{"compound": "SrPt4Tl", "space_group": "F-43m", "method": "r2SCAN", "ε2^inter(0.5 eV)": 44, "ε2^inter(0.75 eV)": 58, "ε2^inter(1 eV)": 25, "ε2^inter(1.25 eV)": 16, "ε2^inter(1.5 eV)": 21, "ε2^inter(2 eV)": 33}
{"compound": "Ta3Te4Se2", "space_group": "C2/m", "method": "r2SCAN+rVV10", "principal EFG component Vzz at the Se site [×10²¹ V/m²]": 8.87, "ηQ(Se)": 0.12}
{"compound": "YZn3", "space_group": "Cmcm", "method": "r2SCAN", "maximum ρλ over the transport axes [×10⁻¹⁶ Ω m²]": 19.7}
{"compound": "BaCu5Au7", "space_group": "Imm2", "method": "r2SCAN", "formation enthalpy [eV per atom]": -0.18}
{"compound": "RbBeRhSe3", "space_group": "Cmcm", "method": "r2SCAN", "nearest-neighbour Be–Se distance [Å]": 2.21, "nearest-neighbour Rh–Se distance [Å]": 2.53, "nearest-neighbour Rb–Se distance [Å]": 3.46}
{"compound": "AgCuIn2Sn2S8", "space_group": "Imm2", "method": "r2SCAN", "elastic stiffness constant C44 [GPa]": 37.5, "elastic stiffness constant C55 [GPa]": 42.7, "elastic stiffness constant C66 [GPa]": 16.7}
{"compound": "Pd5Ga2Ge", "space_group": "Pbam", "method": "r2SCAN", "ε2^inter(0.5 eV)": 95, "ε2^inter(0.75 eV)": 62, "ε2^inter(1 eV)": 38, "ε2^inter(1.25 eV)": 20, "ε2^inter(1.5 eV)": 14, "ε2^inter(2 eV)": 17}
{"compound": "Ta15W", "space_group": "Pm-3m", "method": "r2SCAN", "wavelength of the reflectance dip [nm]": 560, "dip reflectance [%]": 37}